{"compound": "SrMo2O4", "space_group": "P21/m", "system": "element: Mo", "method": "PET-OMat, harmonic, on a structure that the potential relaxed and DFT didn't", "root-mean-square displacement of Mo along one axis at 298 K by a learned potential [Å]": 0.067}